Simulation summary

Within RPBE//rev-vdW-DF2, BH2N(C(CH3)(NCH3))(CH3)* → Me-amd* + BH2* on the Rh(111) surface (Me-amd: N,N'-dimethylacetamidinate) (remark: a lower, chelated state may have been missed) is found to have a forward barrier Ea,fwd, referenced to the adsorbed reactant of 0.77 eV.